At the r2SCAN with the gap of HSE06, with independent particles level, SrBi4Ta2O11Te [Pmc21] (gap: HSE06, wavelength: 248, period: 100, width: 30, height: 180) shows an index of refraction of the film at 248 nm of 2.76 and a film k at 248 nm of 1.59.

At the PBEsol, with independent particles level, BaTa2Nb5O9 [P4/mmm] (gap: HSE06, wavelength: 248, period: 100, width: 30, height: 150) shows an index of refraction of the film at 248 nm of 2.30 and a film k at 248 nm of 1.43.

According to r2SCAN with the gap of HSE06, with independent particles, orthorhombic Nb4Ta3TiBaO14 [Pmc21] (gap: HSE06, wavelength: 248, period: 100, width: 30, height: 150) has an index of refraction of the film at 248 nm of 2.67 and a film k at 248 nm of 0.70.

According to r2SCAN with the gap of HSE06, with independent particles, Ba2LaGaTeSe4 [Ima2] (gap: HSE06, wavelength: 248, period: 100, width: 30, height: 150) has an index of refraction of the film at 248 nm of 2.95 and a film k at 248 nm of 1.58.

At the r2SCAN, with independent particles level, tetragonal Ir3Os3SrBa2B6 [I-4m2] (gap: HSE06, wavelength: 248, period: 100, width: 27, height: 150) shows an index of refraction of the film at 248 nm of 2.74 and a film k at 248 nm of 1.63.

At the r2SCAN+rVV10 with the gap of HSE06, with independent particles level, tetragonal Ga7InLi8Te16 [P-4] (gap: HSE06, wavelength: 248, period: 100, width: 28, height: 150) shows an index of refraction of the film at 248 nm of 2.79 and a film k at 248 nm of 1.59.

At the r2SCAN, with independent particles level, Ba2Ta5Nb10O32 [P1] (gap: HSE06, wavelength: 248, period: 100, width: 30, height: 150) shows an index of refraction of the film at 248 nm of 2.89 and a film k at 248 nm of 1.39.

According to r2SCAN+rVV10 with the gap of G0W0@r2SCAN, with independent particles, orthorhombic Bi14O26Te7 [Fmm2] (gap: G0W0, wavelength: 248, period: 100, width: 30, height: 150) has an index of refraction of the film at 248 nm of 2.83 and a film k at 248 nm of 1.67.